Calculated properties

Task: estimate the rSCAN result for IrRhCdPb (F-43m) (on the lattice of IrRhCdGa).
Answer: density of states N(E) averaged over approximately EF ± 0.2 eV 0.544 states/eV per atom and average vF 4.459 10⁵ m/s